Computed values

* orthorhombic Mo2NbSi2Zr (space group #31): GGA-PBEsol average volume per atom 15.8 Å3/atom